Computed values

Compound	Space group	Theory	Result
Hg2Mg3S2Te3	No. 8	LDA	average distance between Mg and its 4 nearest neighbours 2.641 Å
MgCdZn6O8	Cm	GGA-PBEsol	average distance between Mg and its 4 nearest neighbours 1.978 Å; average distance between Cd and its 4 nearest neighbours 2.151 Å
Mg5Cd3S5Se3	No. 8	GGA-PBE	average distance between Mg and its 4 nearest neighbours 2.519 Å
ZnHgCdMgTe4	No. 5	GGA-PBE	average distance between Mg and its 4 nearest neighbours 2.826 Å